Q: What does DFT (r2SCAN) give for Nb4Ge2C in Pbam?
A: The reflectance (λ = 450 nm) is 52 %, the reflectance (λ = 550 nm) is 51 %, the reflectance (λ = 633 nm) is 51 % and the reflectance (λ = 650 nm) is 51 %.

Task: estimate the DFT (r2SCAN) result for YCoH$_{4}$ in Cmcm.
Answer: calculated bandgap 0.1 eV

Q: What does DFT (r2SCAN) give for MoCrIr$_{6}$ in P4/mmm?
A: The imaginary part of the interband dielectric function at 0.5 eV is 88, the imaginary part of the interband dielectric function at 0.75 eV is 58, the imaginary part of the interband dielectric function at 1 eV is 50, the imaginary part of the interband dielectric function at 1.25 eV is 45, the imaginary part of the interband dielectric function at 1.5 eV is 42 and the imaginary part of the interband dielectric function at 2 eV is 44.

Q: What does r2SCAN+rVV10 give for C$_{10}$H$_{8}$CuN$_{2}$O$_{6}$PV in P$\bar{1}$?
A: The hydrostatic pressure coefficient of the energy gap is -1.7 meV/GPa, the calculated ∂E$_{g}$/∂(ln V) is 0.03 eV, the calculated change in the smallest direct energy gap per unit volumetric strain is -0.04 eV and the K is 20.0 GPa.